Computed values

We ran GFN1-xTB (tight binding) on Ti (space group Im-3m) (remark: doubtful: the cell is unstable against strain in DFT) and found that its elastic stiffness c11 is 107.4 GPa, its elastic stiffness c12 is 153.1 GPa and its elastic stiffness c44 is 93.82 GPa.
We ran SevenNet-l3i5 (machine-learned potential) on AgTiS₂ (space group R3m) and found that its elastic stiffness c11 is 107.0 GPa, its elastic stiffness c12 is 43.12 GPa, its elastic stiffness c13 is 51.55 GPa, its elastic stiffness c33 is 106.3 GPa and its elastic stiffness c44 is -365.4 GPa.
We ran LDA on ZnCo (space group Pm-3m) and found that its elastic stiffness c11 is 268.5 GPa, its elastic stiffness c12 is 191.0 GPa, its elastic stiffness c44 is 161.0 GPa and its Poisson's ratio from the Hill-averaged bulk and shear moduli is 0.315.
When SnO2 (space group P42/nmc) is calculated with r2SCAN (remark: doubtful: the cell is unstable against strain in DFT), the elastic stiffness c11 is 295.8 GPa, the elastic stiffness c12 is 279.1 GPa, the elastic stiffness c13 is 72.45 GPa, the elastic stiffness c33 is 213.0 GPa and the elastic stiffness c44 is -27.83 GPa.
We ran PBEsol on Na₂O (space group Pn3̄m) (in the Ag₂O lattice) and found that its elastic stiffness c11 is 48.76 GPa, its elastic stiffness c12 is 70.23 GPa and its elastic stiffness c44 is 6.82 GPa.
When LiInB2C2 (space group P-3m1) is calculated with PET-OMat-S (machine-learned potential), the elastic stiffness c11 is 517.5 GPa, the elastic stiffness c12 is 142.0 GPa, the elastic stiffness c13 is 17.14 GPa, the elastic stiffness c33 is 168.0 GPa and the elastic stiffness c44 is -40.38 GPa.
We ran MACE-MPA-0 (machine-learned potential) on NiIn₂ (space group P3̄m1) and found that its elastic stiffness c11 is 49.71 GPa, its elastic stiffness c12 is 45.79 GPa, its elastic stiffness c13 is 38.53 GPa, its elastic stiffness c33 is 110.7 GPa and its elastic stiffness c44 is 3.79 GPa.
When delta-ZrH₂ is calculated with PET-OMat-S (machine-learned potential) (remark: doubtful: the cell is unstable against strain in DFT), the elastic stiffness c11 is 102.9 GPa, the elastic stiffness c12 is 137.2 GPa and the elastic stiffness c44 is 20.37 GPa.
We ran PET-OMat-S (machine-learned potential) on PdCd₃ (space group Pm3̄m) and found that its elastic stiffness c11 is 78.75 GPa, its elastic stiffness c12 is 80.31 GPa and its elastic stiffness c44 is 31.08 GPa.
We ran MACE-MPA-0+D3(BJ) (machine-learned potential) on RbI (space group P6₃/mmc) (at 1 GPa, starting from the wurtzite structure) and found that its elastic stiffness c11 is 14.66 GPa, its elastic stiffness c12 is 19.88 GPa, its elastic stiffness c13 is 1.62 GPa, its elastic stiffness c33 is 42.36 GPa, its elastic stiffness c44 is 1.46 GPa and its ΔH relative to P63/mmc is 129.3 meV/atom.
We ran PET-OMAD-S (machine-learned potential) on WTiCSi (space group R3m) and found that its elastic stiffness c11 is 265.2 GPa, its elastic stiffness c12 is 134.1 GPa, its elastic stiffness c13 is 153.0 GPa, its elastic stiffness c33 is 338.3 GPa and its elastic stiffness c44 is 0.76 GPa.
When Cu₂TiSnO₆ (space group R3) is calculated with SevenNet-0 (machine-learned potential), the elastic stiffness c11 is 197.1 GPa, the elastic stiffness c12 is 147.3 GPa, the elastic stiffness c13 is 66.47 GPa, the elastic stiffness c33 is 123.8 GPa and the elastic stiffness c44 is -37.32 GPa.
We ran SevenNet-l3i5 (machine-learned potential) on PbZnSSe (space group R3m) (remark: doubtful: it relaxed to a cell whose proportions differ from the given one's by over 8%) and found that its elastic stiffness c11 is 19.67 GPa, its elastic stiffness c12 is 75.34 GPa, its elastic stiffness c13 is 4.42 GPa, its elastic stiffness c33 is 19.02 GPa and its elastic stiffness c44 is -19.02 GPa.
We ran MACE-MPA-0 (machine-learned potential) on AgCu₂Ga (space group F4̄3m) and found that its elastic stiffness c11 is 95.69 GPa, its elastic stiffness c12 is 110.8 GPa and its elastic stiffness c44 is 44.87 GPa.
When Ni₃Cu₃Sn₂ (space group R3̄m) is calculated with SevenNet-l3i5 (machine-learned potential), the elastic stiffness c11 is 213.2 GPa, the elastic stiffness c12 is 148.6 GPa, the elastic stiffness c13 is 94.79 GPa, the elastic stiffness c33 is 230.8 GPa and the elastic stiffness c44 is 9.86 GPa.
We ran PBEsol on PdNi₃ (space group Fm3̄m) (remark: doubtful: the cell is unstable against strain in DFT) and found that its elastic stiffness c11 is 160.0 GPa, its elastic stiffness c12 is 227.9 GPa and its elastic stiffness c44 is 129.2 GPa.
When body-centered cubic Ni is calculated with PBE (remark: doubtful: the cell is unstable against strain in DFT), the elastic stiffness c11 is 142.9 GPa, the elastic stiffness c12 is 219.1 GPa and the elastic stiffness c44 is 156.5 GPa.
When PtRuGeSi (space group P4mm) is calculated with PET-OMat-S (machine-learned potential), the elastic stiffness c11 is 169.2 GPa, the elastic stiffness c12 is 207.4 GPa, the elastic stiffness c13 is 146.0 GPa, the elastic stiffness c33 is 257.3 GPa and the elastic stiffness c44 is 80.72 GPa.
When K5AgSe3 (space group P-62m) is calculated with PET-OMat-S (machine-learned potential), the elastic stiffness c11 is 27.19 GPa, the elastic stiffness c12 is 22.74 GPa, the elastic stiffness c13 is 0.17 GPa, the elastic stiffness c33 is 21.63 GPa and the elastic stiffness c44 is -2.07 GPa.
When fcc Cd is calculated with PET-OMAD-S (machine-learned potential), the elastic stiffness c11 is 88.28 GPa, the elastic stiffness c12 is 46.18 GPa and the elastic stiffness c44 is -4.99 GPa.
We ran PET-OMat-S (machine-learned potential) on Ag₃Cu₃Al₂ (space group R3̄m) and found that its elastic stiffness c11 is 173.8 GPa, its elastic stiffness c12 is 86.03 GPa, its elastic stiffness c13 is 79.12 GPa, its elastic stiffness c33 is 131.1 GPa and its elastic stiffness c44 is 17.40 GPa.
We ran PET-OMat-S (machine-learned potential) on NiCuAl₆ (space group P6̄m2) and found that its elastic stiffness c11 is 111.1 GPa, its elastic stiffness c12 is 136.4 GPa, its elastic stiffness c13 is 52.14 GPa, its elastic stiffness c33 is 159.3 GPa and its elastic stiffness c44 is 16.91 GPa.
We ran LDA on InAuO (space group P4/mmm) (remark: doubtful: the cell is unstable against strain in DFT) and found that its elastic stiffness c11 is 117.3 GPa, its elastic stiffness c12 is 135.2 GPa, its elastic stiffness c13 is 93.63 GPa, its elastic stiffness c33 is 134.1 GPa and its elastic stiffness c44 is -2.19 GPa.
When LiYSeTe (space group P3m1) is calculated with MACE-MPA-0 (machine-learned potential), the elastic stiffness c11 is 66.94 GPa, the elastic stiffness c12 is 17.53 GPa, the elastic stiffness c13 is 6.17 GPa, the elastic stiffness c33 is 66.17 GPa and the elastic stiffness c44 is -8.25 GPa.
We ran RPBE on Li₂AgSb (space group Fm3̄m) (remark: doubtful: differences from other cells or methods may come from unequal k-meshes, smearings or other settings) and found that its elastic stiffness c11 is 38.36 GPa, its elastic stiffness c12 is 40.58 GPa and its elastic stiffness c44 is 38.40 GPa.
We ran CHGNet 0.3.0 (machine-learned potential) on Sr2GeMnO6 (space group P-3m1) (remark: not the ground state) and found that its elastic stiffness c11 is 155.7 GPa, its elastic stiffness c12 is 65.19 GPa, its elastic stiffness c13 is 42.57 GPa, its elastic stiffness c33 is 229.7 GPa and its elastic stiffness c44 is -1.79 GPa.
We ran PBE on AgBi₂ (space group P6/mmm) (remark: doubtful: the cell is unstable against strain in DFT) and found that its elastic stiffness c11 is 46.96 GPa, its elastic stiffness c12 is 84.52 GPa, its elastic stiffness c13 is 19.21 GPa, its elastic stiffness c33 is 112.8 GPa and its elastic stiffness c44 is -5.42 GPa.
When CuGa₅Se₈ (space group F4̄3m) is calculated with SevenNet-l3i5 (machine-learned potential), the elastic stiffness c11 is 50.39 GPa, the elastic stiffness c12 is 65.47 GPa and the elastic stiffness c44 is 34.07 GPa.
When Al₂Mo (space group Fm3̄m) is calculated with EAM (force field) (remark: doubtful: the cell is unstable against strain in DFT), the elastic stiffness c11 is 24.64 GPa, the elastic stiffness c12 is 54.00 GPa and the elastic stiffness c44 is -29.84 GPa.
We ran SevenNet-0 (machine-learned potential) on NaAg₄Sn₂ (space group R3̄m) and found that its elastic stiffness c11 is 87.40 GPa, its elastic stiffness c12 is 52.27 GPa, its elastic stiffness c13 is 26.81 GPa, its elastic stiffness c33 is 28.46 GPa and its elastic stiffness c44 is 3.99 GPa.
We ran LDA on face-centered cubic Nb (remark: doubtful: the cell is unstable against strain in DFT) and found that its elastic stiffness c11 is -26.60 GPa, its elastic stiffness c12 is 297.8 GPa and its elastic stiffness c44 is -76.22 GPa.
When NaBSe₂ (space group P3m1) is calculated with PET-OMAD-S (machine-learned potential), the elastic stiffness c11 is 38.68 GPa, the elastic stiffness c12 is 48.07 GPa, the elastic stiffness c13 is 23.84 GPa, the elastic stiffness c33 is 112.9 GPa and the elastic stiffness c44 is -17.11 GPa.